DFT results

the splitting of surface-bound AlH₂(N(CH₃)₂) into surface-bound AlH₂ and N(CH₃)₂ fragments on the Al-terminated (110) face of Al₃Ti was studied in r2SCAN+rVV10//rev-vdW-DF2 (remark: this method puts whole depositions too far uphill), where its ΔEr (each adsorbed species calculated separately) equals 0.31 eV. Within optB88-vdW//rev-vdW-DF2, the dissociation of adsorbed SiCH₂CHCH₂ into adsorbed CH₂CHCH₂ and Si on Co/Si-terminated CoSi(100) (remark: not checked against measurements) is found to have a ΔEr (each adsorbed species calculated separately) of 0.01 eV. Within rev-vdW-DF2, the elementary step acac* + CH₃OH* -> Hacac* + CH₃O* on the Ir(111) surface (Hacac: acetylacetone (enol), acac: acetylacetonate) (remark: not checked against measurements) is found to have a ΔEr (each adsorbed species calculated separately) of 0.27 eV. COH* dissociation to CO* + H* on the CoAl(110) surface exposing both Al and Co was studied in optB88-vdW//rev-vdW-DF2 (remark: not checked against measurements), where its ΔEr (each adsorbed species calculated separately) equals -1.32 eV. The reaction Hf(NMe2)4 → C8H23HfN4* + H* (by C-H scission; Hf(NMe2)4 = tetrakis(dimethylamido)hafnium) at a full inhibitor layer of acetylacetone (enol) (bound by Hacac → C5H7O2* + ½ H2; 3.3 per nm²), less one molecule per cell, on bare Mo(110) surface (1.54 nm² periodic slab model) was studied in optB88-vdW//r2SCAN+rVV10 (remark: not checked against measurements), where its reaction energy with the products still adsorbed, referenced to the separated reactants equals -0.72 eV. Within rev-vdW-DF2//r2SCAN+rVV10, the reaction SiH3(nBu) → SiH2(nBu)* + H* (SiH3(nBu) = butylsilane) on amorphous Al2O3 with 7.2 OH per nm² (1.11 nm² cell) (remark: not checked against measurements; one patch of a glass that a learned potential made; the product is barely a minimum; the slab has a lower form) is found to have a reaction energy with the products still adsorbed, referenced to the separated reactants of 0.22 eV. Within r2SCAN+rVV10, the reaction O-H* + MoO2Cl2 → O-MoO2Cl* + HCl at a full inhibitor layer of bis(dimethylamino)dimethylsilane (bound by SiMe2(NMe2)2 + H* → SiC4H12N* + C2H7N; 2.3 per nm²) on hydroxylated monoclinic ZrO2(-111), with 4.5 bridging OH per nm² (1.33 nm² cell) (remark: not checked against measurements; other bonds change too; the reference layer relaxed to a lower form) is found to have a reaction energy from the separated reactants to the separated products of 0.72 eV. the surface reaction HI* + O* → OH* + I* on the Cu(111) surface was studied in r2SCAN+rVV10//rev-vdW-DF2 (remark: not checked against measurements), where its ΔEr (each adsorbed species calculated separately) equals -2.44 eV. The reaction Si-O + HF → Si-F + H-O of one molecule with one Si-O bond in organosilicate glass (SiCOH) with CH3/Si = 1 (Si₂₂C₂₂O₃₃H₆₆ model) (single site chosen for a low-energy transition state: bond length 1.63 Å, Si under attack with 3 O and 1 C neighbors, departing O with 2 Si neighbors and a bond angle of 132°) was studied in r2SCAN+rVV10 (remark: this method missed its lab check on reaction energies; the glass is a bond-switching model), where its ΔE_rxn (vs. free molecule + empty glass, negative = favourable) equals -0.31 eV. Within ωB97M-V//r2SCAN+rVV10, the reaction O-H* + acetone → O-(acetone·H)* on amorphous SiO2 with 4.1 OH per nm² (1.45 nm² cell) (remark: not checked against measurements; one patch of a glass that a learned potential made; the slab has a lower form) is found to have a reaction energy from the separated reactants to the adsorbed products, with the surface annealed of -0.62 eV. bond scission in adsorbed SiClF yielding SiCl* + F* on the Ni/Si termination of NiSi(010) (Miller indices for b < a < c) was studied in optB88-vdW//rev-vdW-DF2 (remark: not checked against measurements), where its ΔEr (each adsorbed species calculated separately) equals -0.27 eV. Within HSE06-D3(BJ)//r2SCAN+rVV10, the etch step (*Si)2(*SiH)SiH + H(g) → (*Si)2SiH2 + *SiH• (H• breaking the Si-Si dimer bond) on H-terminated Si(100)-(2×1), one H per dimer atom (in-plane supercell area: 1.18 nm2) (remark: not checked against measurements) is found to have a reaction energy from the separated reactants to the product of -1.24 eV. the reaction Al(dmap)I2* → AlI2* + dmap* on Al/Ni-terminated NiAl(110) (dmap: 1-dimethylamino-2-propoxide) was studied in RPBE//rev-vdW-DF2 (remark: this method puts whole depositions too far uphill; a bond is so stretched that an adsorbate may be little more than its pieces), where its ΔEr (each adsorbed species calculated separately) equals 0.26 eV. the reaction SiH2Br* → SiHBr* + H* on Si/Ti-terminated C54-TiSi2(131) (axes a < b < c) was studied in r2SCAN+rVV10//rev-vdW-DF2 (remark: not checked against measurements), where its ΔEr (each adsorbed species calculated separately) equals -0.39 eV. the *Al(CH₃CH(CH₂)CH₃)3 + *Ti(CH₃)Cl₃ → *Al(CH₃CH(CH₂)CH₃)3Cl + *Ti(CH₃)Cl₂ step over the Al-terminated γ-TiAl (110) facet was studied in r2SCAN+rVV10//rev-vdW-DF2 (remark: this method puts whole depositions too far uphill; the energy of spin polarization is rev-vdW-DF2's; the slab's lower magnetic state isn't used), where its ΔEr (each adsorbed species calculated separately) equals 0.48 eV. The reaction [CH2O]* + Mo(NtBu)2(NMe2)2 → NMe2* + [CH2O]Mo(NtBu)2(NMe2)* (Mo(NtBu)2(NMe2)2 = bis(tert-butylimido)bis(dimethylamido)molybdenum) at a full inhibitor layer of trimethoxy(propyl)silane (bound by Si(nPr)(OMe)3 → SiC5H13O2* + CH2O* + ½ H2; 2.0 per nm²), less one molecule per cell, on bare W(110) surface (1.48 nm² periodic slab model) was studied in rev-vdW-DF2//r2SCAN+rVV10 (remark: not checked against measurements; the reference layer relaxed to a lower form), where its reaction energy with the products still adsorbed, referenced to the separated reactants equals -1.40 eV. The reaction Si-N + HBr → Si-Br + H-N of one molecule with one Si-N bond in hydrogenated amorphous silicon carbonitride (SiCN:H) with 39% H (modelled as Si36N22C28H54) (at one 1.77 Å bond picked as typical, with the attacked Si bonded to 3 N and 1 C, and the leaving N to 3 Si at angles of 118° and 122° to the bond) was studied in r2SCAN+rVV10 (remark: this method missed its lab check on reaction energies; the glass is a bond-switching model), where its ΔE_rxn (vs. free molecule + empty glass, negative = favourable) equals -0.70 eV. Within r2SCAN+rVV10, the reaction Mo(NtBu)2(NMe2)2 → Mo(NtBu)2(NMe2)* + NMe2* (with further changes of bonds; Mo(NtBu)2(NMe2)2 = bis(tert-butylimido)bis(dimethylamido)molybdenum) on model native oxide of Cu: Cu₂O(100), bridging OH coverage 5.6 per nm² (1.43 nm² periodic slab model) (remark: not checked against measurements; other bonds change too) is found to have a reaction energy from the separated reactants to the adsorbed products, with the surface annealed of -1.84 eV. Within RPBE//rev-vdW-DF2, the splitting of adsorbed CH₂CH into adsorbed CH₂C and one hydrogen adatom on the silicon-terminated (101̄1) plane of hexagonal MoSi₂ (remark: not checked against measurements) is found to have a ΔEr (each adsorbed species calculated separately) of 0.03 eV. The reaction Al-N + H2O → Al-OH + H-N of one molecule with one Al-N bond in non-crystalline AlN (for one 1.86 Å bond chosen for a low-energy transition state, attacked Al bonded to 4 N, leaving N bonded to 4 Al at 86°, 107° and 162° to that bond) was studied in r2SCAN on r2SCAN+rVV10 geometries (remark: the same calculation in r2SCAN+rVV10 missed its lab check on reaction energies; a learned potential made the glass; other bonds change too; the search is unsure in glasses with a metal; the molecule falls apart with no barrier; the attacked bond doesn't fully break), where its ΔE_rxn (vs. free molecule + empty glass, negative = favourable) equals -1.36 eV. Within RPBE//rev-vdW-DF2, the reaction CH2NH* → CH2* + NH* on Si-terminated TiSi(210) (axes b < c < a) (remark: not checked against measurements) is found to have a ΔEr (each adsorbed species calculated separately) of -0.95 eV. the decomposition of adsorbed cyclo[C(CH₃)(SiCl₃)CHCHCHCH] to adsorbed cyclo[C(CH₃)(SiCl₂)CHCHCHCH] and adsorbed Cl on Si-terminated PtSi(011) (cell axes b < a < c) was studied in rev-vdW-DF2 (remark: not checked against measurements), where its ΔEr (each adsorbed species calculated separately) equals -1.39 eV. SiH₂N(CH₃)₂* → SiHN(CH₃)₂* + H* on the Si-terminated NbSi₂(101̄2) surface was studied in optB88-vdW//rev-vdW-DF2 (remark: not checked against measurements), where its ΔEr (each adsorbed species calculated separately) equals -0.05 eV. NH₃(ads) → NH₂(ads) + H(ads) on Ru(101̄5) at a C₂H₅ precoverage of 5.9 nm⁻² (periodic surface cell of 1.35 square nanometres) was studied in RPBE//rev-vdW-DF2 (remark: not checked against measurements; the layer rearranges into a lower form than its reference; the layer has a lower arrangement that the search missed; the search may have missed a lower arrangement of the layer), where its ΔEr (each adsorbed species calculated separately) equals -0.44 eV.